DFT results

Compound  Symmetry  System  Functional  Remark  Result
4H-SiC  P63mc  interstitial Au, in its lowest form at each charge  HSE  not checked against measurements  transition level above the valence band top at a hydrostatic volume change of -1.5% (+1/-1) 2.290 eV; transition level above the valence band top at a hydrostatic volume change of +1.5% (+1/-1) 2.217 eV; transition level above the valence band top at -2% biaxial strain in the (001) plane (+1/-1) 2.162 eV; transition level above the valence band top at +2% biaxial strain in the (001) plane (+1/-1) 2.146 eV; transition level above the valence band top at -1% strain under uniaxial stress along [100] in the most favourable orientation (+1/-1) 2.184 eV; transition level above the valence band top at +1% strain under uniaxial stress along [100] in the most favourable orientation (+1/-1) 2.214 eV
baddeleyite-type HfO<sub>2</sub>  -  N-vacancy pair (N<sub>O</sub>–Vac<sub>O</sub>), lowest-energy structure taken separately for each charge  HSE  the supercell may bias an open shell's anisotropy; not checked against measurements  transition level above the valence band top at a hydrostatic volume change of -1.5% (+1/0) 4.046 eV; transition level above the valence band top at a hydrostatic volume change of +1.5% (+1/0) 4.074 eV; transition level above the valence band top at -2% biaxial strain in the (001) plane (+1/0) 4.117 eV; transition level above the valence band top at +2% biaxial strain in the (001) plane (+1/0) 4.051 eV; transition level above the valence band top at -1% strain under uniaxial stress along [100] (+1/0) 4.077 eV; transition level above the valence band top at +1% strain under uniaxial stress along [100] (+1/0) 4.033 eV